DFT results

When the (100) surface of FeB-type HfSi in Pnma (6.8 Å film) is calculated with DFT-PBEsol, the mean nearest-neighbor separation is 2.521 angstrom, the slab thickness between the outermost nuclei is 5.187 angstrom and the minimum distance between any two atoms is 2.413 angstrom.
When the (110) surface of AuIn2 in Fm-3m (11.8 Å film) is calculated with DFT-PBE, the electronic DOS in a window of about ±0.2 eV centered on the Fermi energy is 0.418 states/eV per atom.
We ran DFT-PBEsol on the (111) surface of Cu in Fm-3m (4.2 Å film) and found that its calculated band gap is 0.00 eV. Measurements on bulk Cu (Fm-3m) find a band gap of 0 eV (a metal, no gap).
When F substituting for O (site 2 of 6) in Hf2ZrTiO8 in Pmm2 (1 in 16) is calculated with hybrid DFT (HSE06), the calculated width of the largest electronic gap close to EF is 3.417 eV, the calculated gap between the highest occupied and lowest unoccupied levels is 1.961 eV, the total spin magnetic moment of the cell is 1 μ_B and the largest local magnetic moment (spin contribution) is 0.872 μ_B.